First-principles data

amorphous SiO2 film surface with an areal OH density of 4.1/nm², MoO2Cl2 adsorbed on a full inhibitor layer of hexamethyldisilazane (bound by SiMe3(NHSiMe3) + H* → SiC3H9* + SiC3H11N; 2.8 per nm²), less one molecule per cell,, 1.45 nm² cell, gas at 10 Pa | transition-state theory on HSE06-D3(BJ)//r2SCAN+rVV10 (remark: not checked against measurements; one patch of a glass that a learned potential made; the slab has a lower form; with estimated vibrations) | lg θ_eq for molecular adsorption at 400 °C, with no reactions considered: -8.4
Cu(111) with 1.1 Cl/nm² on the terrace, etch step *CuCl + *Cl → CuCl2(g) (the Cu is an adatom, and takes Cl from the terrace), 0.88 nm² cell | RPBE//r2SCAN+rVV10 (remark: not checked against measurements; a higher saddle may lie on the way; the saddle may be that of another motion) | activation energy: 0.20 eV | activation energy of the reverse reaction, measured from the adsorbed products: 0.47 eV
bare cobalt(0001), reaction Ta(NMe2)5 → C10H29N5Ta* + H* (by C-H scission; Ta(NMe2)5 = pentakis(dimethylamido)tantalum), 0.84 nm² cell | optB88-vdW//r2SCAN+rVV10 (remark: r2SCAN+rVV10 missed its lab check on barriers; crowded by its periodic images) | ΔE‡ (from the adsorbed state): 0.46 eV | transition-state level, with the zero of energy at the separated reactants: -1.01 eV
NH2- and NH-covered beta-phase Si3N4(0001) (6.0 and 6.0 per nm², respectively), Si atom (in Cl4Si2; bonded to Cl and Si, and to 2 N of the surface) of the adsorbed product of the step N-H* + N-Si(SiCl3)Cl2* → (N)2Si(SiCl3)Cl* + HCl (earlier: Si2Cl6 binds at N-H and loses Cl as HCl; SiCl3 = trichlorosilyl), coverage 0.67 per nm² | r2SCAN ΔSCF on r2SCAN+rVV10 geometries (remark: not checked against measurements; the product may have lower forms) | Si 2p3/2 binding energy shift relative to Si bonded to 3 Cl and Si in gas-phase Si2Cl6: -4.20 eV | ΔBE_initial-state(Si 2p3/2) vs. Si bonded to 3 Cl and Si in Si2Cl6(g): -3.10 eV | ΔBE_final-state(Si 2p3/2) vs. Si bonded to 3 Cl and Si in Si2Cl6(g): -1.10 eV
the gas-phase reaction RuHI2 → RuI + HI | transition-state theory on ωB97M(2)//PBE0-D3(BJ) (remark: not checked against measurements; the saddle lies below the separated products; spin-orbit coupling is treated only roughly) | log10[k∞(200 °C)/s⁻¹]: -7.2 | log10[k∞(300 °C)/s⁻¹]: -3.1 | log10[k∞(400 °C)/s⁻¹]: -0.2
amorphous In-Zn-O with In:Zn = 2:1, In atom (bonded to 5 O; 3.04 Å from the defect) at interstitial H (charge +1; as a hydroxyl; nearest metals In at 2.6 Å, In at 2.6 Å, Zn at 2.7 Å, Zn at 2.8 Å and Zn at 3.0 Å) | r²SCAN (remark: not checked against measurements; a learned potential made the glass; includes a lasting rearrangement of the glass; without the cell's charged background, about 0.2 eV higher per unit of positive charge; with the core hole its sign may differ) | initial-state In 1s core-level shift (CLS) from the mean In binding energy in the defect-free film: 0.34 eV | initial-state ΔBE(In 1s) vs. the same atom without the defect: 0.16 eV
LuSi [Cmcm], Lu on Si's site | PBEsol + defect scattering theory (remark: not checked against measurements) | Tr(Δρ_0)/(3c) (c → 0): 85.8 μΩ cm per at.%
polar dissociation of an isolated ScO(OH) molecule to Sc(OH)⁺ and O⁻ by electron impact | CCSD(T)//ωB97X-D3(BJ) (remark: not checked against measurements) | E_th (thermochemical, 0 K): 11.72 eV
amorphous In-Ga-O with In:Ga = 3:1, O atom (bonded to 4 In; 3.80 Å from the defect) at interstitial H (charge +1; as a hydroxyl; nearest metals In at 2.7 Å, In at 2.8 Å, In at 2.8 Å, Ga at 3.0 Å and In at 3.2 Å) | r²SCAN (remark: such values missed their lab check; a learned potential made the glass; includes a lasting rearrangement of the glass) | ¹⁷O quadrupole coupling C_Q (eQV_zz/h): 2.27 MHz | η_Q: 0.27
low-density amorphous InGaZnO4 (5.24 g/cm³), In atom (bonded to 5 O; 2.60 Å from the defect) at an O vacancy holding two H (charge 0; as two H on metals; the missing O was bonded to 2 Ga and 2 Zn; nearest metals Ga at 1.8 Å, Zn at 2.1 Å, Ga at 2.7 Å, Zn at 2.7 Å and Zn at 3.6 Å) | r²SCAN (remark: not checked against measurements; a learned potential made the glass; includes a lasting rearrangement of the glass; with the core hole its sign may differ) | initial-state In 1s core-level shift (CLS) from the mean In binding energy in the defect-free film: -0.17 eV | initial-state ΔBE(In 1s) vs. the same atom without the defect: -0.27 eV
Al replacing Si at the Σ11 (113)[1-10] STGB in fluorite-structure CoSi2, substituting on the most compressed Si site, one solute atom per 0.94 nm² | r²SCAN (remark: not checked against measurements) | ΔE_seg from a substitutional site in bulk CoSi2 (negative = attractive): -0.09 eV
Zr in place of Hf at the 180° domain wall on (100) in polar orthorhombic (Pca21) HfO2, with the tetragonal pattern reversed and the polar layers in register, charge 0, defect at (0, 0, 0) of the non-polar parent's cell, one defect per 51 Å² of wall | r2SCAN+rVV10 | min. Zr bond length (most stable DW site): 2.03 Å | q_Bader(Zr) at the most stable domain-wall site: 2.68 e | d_min(Zr) in the preferred domain: 2.03 Å | Bader charge on Zr in the energetically favored domain: 2.69 e
monoclinic gallium oxide, Fe_Ga center, charge 0, spin 5/2, on the Ga site with 6 O at a mean 2.00 Å, about Cs symmetry, nucleus: O with 2 Ga at 1.83 to 1.95 Å and 1 Fe at 1.96 Å, 1.96 Å from the atom with the most spin, mean of 2 alike | DD-PBE0 on HSE06 geometries | isotropic ¹⁷O HFCC: -13.3 MHz | anisotropic ¹⁷O hyperfine coupling constant b (A∥ = a + 2b): -2.55 MHz | e²qQ/h for ¹⁷O: 4.38 MHz | net spin within the atom's Voronoi cell: 0.134 electrons
otherwise hydrogen-covered GaN (0001) face with a single Sc atom incorporated at the closest equivalent outermost-layer site not directly bonded to the reaction center, reaction NH3(g) + CH3* → NH2* + CH4(g) (exchange with a surface group; the molecule's H atom bonds to the surface group's C atom, and the rest of the molecule stays on the surface) at a surface Ga atom, H on three top atoms in four, a neighbouring Ga bears H, 1.05 nm² cell | ωB97M-V//r2SCAN+rVV10 (remark: not checked against measurements; the barrier may be largely the molecule's release from another site; the surface rearranged as it relaxed) | transition-state energy relative to the adsorbed state: 1.76 eV | ΔE‡ measured from the infinitely separated reactants: 0.56 eV | reverse reaction barrier relative to the adsorbed product state: 0.36 eV
Pca2_1 Hf0.5Zr0.5O2 (100) slab in vacuum (6 cation layers), polar axis c, Hf and Zr in alternate planes, 1×2 cell, bare, doped with 1 Ti for Hf per 51 Å² cell, dopants in the second cation layer at the face with the lower vacuum level before doping | r2SCAN on r2SCAN+rVV10 geometries (remark: not checked against measurements) | solution energy E_sol referenced to rutile-phase TiO2 and monoclinic HfO2: -0.036 eV per Ti | change with doping in E_vac(high) − E_vac(low), with high and low denoting the faces as ranked before doping: -0.04 eV
H5La2 [I4_1/amd, No. 141], r2SCAN structure | GGA-PBEsol | ballistic conductance per unit area across the (001) plane: 0.236 ×10¹⁵ S/m² | ballistic conductance per unit area across the (100) plane: 0.171 ×10¹⁵ S/m² | ballistic conductance per unit area across the (110) plane: 0.162 ×10¹⁵ S/m² | ballistic conductance per unit area across the (101) plane: 0.197 ×10¹⁵ S/m² | ballistic conductance per unit area across the (111) plane: 0.183 ×10¹⁵ S/m²
unsupported (011) nanosheet comprising 8 cationic layers of m-Hf0.5Zr0.5O2 (P21/c), Hf and Zr in alternate planes, with 3 × (O replaced by NH) on each face per 38 Å² cell | r2SCAN+rVV10 (remark: not checked against measurements; sensitive to the arrangement of H; the k-mesh can miss a band edge) | bulk-referenced EA on the higher-vacuum-level side of the slab: 1.38 eV | depth of the bulk conduction band minimum below vacuum on the lower-vacuum-level side: 1.35 eV
hydrogen-terminated silicon (111) with one Si-H bond per top-layer atom, etch step (*Si)GeHCl2 + HF(g) → *SiH + GeHCl2F(g) (HF breaking the last Ge-Si back bond), 1.15 nm² cell | r2SCAN+rVV10 | change in surface-normal dipole per cell at the TS vs. the pre-reaction surface (outward positive): -0.11 e Å | transition-state Hirshfeld charge of the reacting silicon atom: 0.01 e | transition-state Hirshfeld charge of the reacting germanium atom: 0.38 e | transition-state Hirshfeld charge of the reacting fluorine atom: -0.19 e | transition-state Hirshfeld charge of the reacting hydrogen atom: 0.02 e | change in perpendicular dipole moment per cell from the starting surface to the end of the step (positive towards the vacuum, any evolved gas removed): 0.31 e Å
amorphous SiO2 on (010) β-Ga2O3, mean line of the regular O atoms inside the amorphous SiO2 in a stack | r2SCAN ΔSCF on HSE06 geometries (remark: one small model of the interface; includes this model's interface dipole) | core-level O 1s binding energy (from the valence band maximum of β-Ga2O3, calibrated to one measured line): 529.78 eV
N2 on Al/Sc-terminated Al3Sc(111) | optB88-vdW//rev-vdW-DF2 (remark: the same calculation in rev-vdW-DF2 missed its lab check) | energy of adsorption (negative = exothermic): -1.06 eV | formation energy (reference species: NH3(g), H2(g)): 0.49 eV
amorphous phase of In-Ga-Zn-O with 1:4:1 cation stoichiometry, O atom (bonded to 1 In and 3 Ga; to 1 In and 2 Ga without the defect; 2.48 Å from the defect) at an O vacancy holding one H (charge -1; as H on metal; the missing O was bonded to 3 Ga; nearest metals Ga at 1.5 Å, Ga at 1.6 Å, Ga at 2.1 Å, Ga at 2.7 Å and Ga at 3.4 Å) | HSE06 on r2SCAN geometries (remark: such values missed their lab check; a learned potential made the glass; metals trap two of the electrons, and in HSE06 such forms are almost never as stable as charge +1) | ¹⁷O quadrupole coupling C_Q (eQV_zz/h): 3.36 MHz
layered hexagonal AlN (layers constrained to be planar) co-doped with 2.08% Zn on the cation sublattice and 2.08% O on the anion sublattice, stress-free, one quasi-random Al47ZnN47O cell | LDA (remark: not checked against measurements) | energy relative to the wurtzite-type (B4) structure: 184.3 meV per formula unit
gas-phase dissociative electron attachment e⁻ + InMe(NHtBu) → In(NHtBu)⁻ + CH3 | ωB97M-V//ωB97X-D3(BJ) (remark: not checked against measurements) | E_th (thermochemical, 0 K): 0.76 eV
Mo(110), with half a layer of O in threefold hollows (2×1), C atom (bonded to 3 H and S) of intact adsorbed MeSO3H, coverage 0.89 per nm² | r2SCAN on r2SCAN+rVV10 geometries (remark: at best metastable, as a reacted form is lower) | Bader atomic charge q(C) in the electronic ground state: -0.20 e | Bader charge of C with the core hole (hole charge included): -1.17 e | number of electrons gained by the adsorbate on core-hole formation from Bader analysis, which overestimates the charge transfer: 0.25